1. clean (2 × 1) Si(001) surface, band of the Ge-N stretch of NH2 bonded to Ge (mixed with the wag of NH2 bonded to Ge; one mode per cell) at the reacting site after the step NH3(g) → NH2* + H* (at neighbouring atoms of two dimers in one row (bare Ge and bare Ge)), cell area 2.4 nm²: DFT (PBEsol) (remark: the product may have lower forms) average length of the stretching bonds 1.864 Å
2. alpha-quartz GeO2 (P3121), F on O's site next to F on O's site, charge -1, spin 1/2, about C1 symmetry, nucleus: Ge with 2 O at 1.82 Å, 1 F at 1.83 Å and 1 Ge at 2.67 Å, with the most spin: r²SCAN on HSE06 geometries (remark: this charge is never the stable one; the isotropic part lacks core polarization) isotropic hyperfine coupling A_iso of the ⁷³Ge nucleus -656 MHz, anisotropic ⁷³Ge hyperfine coupling constant b (A∥ = a + 2b) -9.58 MHz
3. silicon carbodiimide nitride (No. 41), Si-site vanadium: r²SCAN with HSE06 band edges (remark: this method missed its lab check on levels) 0–0 transition energy for hole capture starting from charge state -1 3.10 eV, relaxation energy for hole capture in charge state -1 0.80 eV, average phonon energy for hole capture in charge state -1 109 meV, lower bound on the Huang–Rhys factor S for hole capture in charge state -1 7.4, classical barrier ΔEb for non-radiative hole capture in the -1 charge state 1.65 eV, emission FWHM at room temperature for hole capture in charge state -1 0.70 eV
4. cobalt disilicide (No. 225), Si-site La: optB86b-vdW on r²SCAN geometries (remark: not checked against measurements) heat of solution of lanthanum (references: bulk La and bulk Si) 2.93 eV
5. bixbyite indium(III) oxide (No. 206), Ga–Si defect pair (Ga(In)–Si(In)), charge +1, C1 symmetry, local vibrational mode: the 2nd highest of 4 found about its light atoms, mainly a stretch of O-Si: RPBE at r²SCAN's lattice (remark: its lab check passed, but had no case like this) ω_harm 732 1/cm
6. amorphous indium zinc oxide with an atomic In:Zn ratio of 1:2, O atom (neighbours Zn at 1.88 Å (which has 4 O), In at 2.10 Å (5 O), In at 2.13 Å (5 O)), defect-free, melt-quenched sample 4: HSE06 ΔSCF on r²SCAN geometries (remark: not checked against measurements; a learned potential made the glass) O 1s XPS binding energy shift vs. the mean over O atoms in the defect-free film 0.09 eV
7. Ge at the Σ5 (310)[001] symmetric tilt grain boundary in fcc Ir, most stable interstitial site, one solute atom per 0.94 nm²: r2SCAN meta-GGA (remark: this method missed its lab check) energy of the segregated solute minus that of the solute on a substitutional site in bulk Ir -0.50 eV
8. amorphous InGaZnO4 (a-InGaZnO4), O atom (neighbours Zn at 1.93 Å (which has 5 O), In at 2.09 Å (5 O), In at 2.12 Å (4 O), Zn at 2.36 Å (4 O); 4.39 Å from the defect) at an O vacancy holding one H (charge 0; as H on metal; the missing O was bonded to 3 In; nearest metals In at 2.0 Å, In at 2.2 Å, In at 2.3 Å, Zn at 3.1 Å and In at 3.1 Å): LAK on r²SCAN geometries (remark: not checked against measurements; a learned potential made the glass; the structure isn't a minimum in HSE06; it may ionize in a larger cell; this form is never the stable one in HSE06) A_iso(¹⁷O) -56.7 MHz, smallest-magnitude ¹⁷O A-tensor principal component -46.9 MHz, ¹⁷O hyperfine principal value (intermediate in magnitude) -47.5 MHz, largest-magnitude ¹⁷O A-tensor principal component -75.6 MHz
9. HfZrO4 (Pc), La on Zr's site next to W on Hf's site, polar orthorhombic phase, Hf and Zr in alternate (001) planes, charge -2, spin 3/2, about C1 symmetry, nucleus: Zr with 7 O at 2.05 to 2.25 Å, 3.38 Å from the atom with the most spin: HSE06 hybrid DFT (remark: not checked against measurements) quadrupole interaction constant eQV_zz/h for zirconium-91 -15.7 MHz, asymmetry parameter η 0.86
10. surface reaction cyclo[CH(SiH)CHCHCHCH]* → (C5H5)* + SiH* over the Si/Ti-terminated (0001) plane of Ti5Si3: r²SCAN+rVV10//rev-vdW-DF2 (remark: not checked against measurements; run without spin, with rev-vdW-DF2's change with spin added; the program warned about an electronic state) surface reaction energy ΔE, each adsorbate in its own cell -1.09 eV
11. bare TiN(100), Br atom (in Br3Si; bonded to Si, and to Ti of the surface; one of 2 alike) of reacted SiBr4 (split into Br3Si (on Ti) and Br (on Ti)), coverage 0.86 per nm²: r²SCAN+rVV10 (remark: other products may be lower) length of the Br–Si bond 2.41 Å, bond length between adsorbate Br and surface Ti 2.76 Å, height relative to the topmost heavy atom of the surface before adsorption 2.7 Å
12. nickel (No. 225), freestanding NW (wire axis ∥ [111], D = 0.56 nm), 14 atoms per unit cell: DFT (PBEsol) average change in bond distances from the unrelaxed bulk cut to the optimized geometry -2.9 %, maximum internuclear distance across the wire 4.8 Å
13. normal spinel magnesium aluminum oxide, Ti interstitial, chemical potentials referenced to the elemental phases: HSE06 hybrid DFT (remark: a lower state may be missing; a hybrid suits this metal reservoir poorly; not checked against measurements) defect formation energy of the 0 charge state for EF at the valence band edge 8.69 eV
14. P at the coincidence interface of Cu(001) with TiN(001), substituting on the most compressed Cu site, one solute atom per 0.83 nm², matched at 13:9 surface cells, rotated by 33.7°, TiN strained by 1.5% and 1.5%: r2SCAN meta-GGA (remark: not checked against measurements; an idealized interface, with no sites tried inside the TiN) energy of the segregated solute minus that of the solute on a substitutional site in bulk Cu -0.37 eV
15. monoclinic ZrO2 (P21/c), Y on Zr's site next to Y on Zr's site, charge -1, spin 1/2, about C1 symmetry, nucleus: O with 2 Zr at 2.00 to 2.10 Å and 1 Y at 2.18 Å, 2.86 Å from the atom with the most spin: HSE06 hybrid DFT (remark: this charge is never the stable one) ¹⁷O principal hyperfine coupling constant (smallest in magnitude) 0.00 MHz, ¹⁷O principal hyperfine coupling constant (middle by magnitude) -0.12 MHz, principal component of A(¹⁷O) with the largest absolute value -11.2 MHz, core-polarisation term of the isotropic ¹⁷O HFCC 2.95 MHz
16. one CO molecule on unsupported graphene containing a single-hexagon pore of six vacant sites: RPBE-D3(0) on r²SCAN+rVV10 geometries (remark: r2SCAN+rVV10 missed its lab check on the few such cases measured; one such state, which may not be the lowest) dissociative chemisorption energy with respect to the gas-phase reference -4.53 eV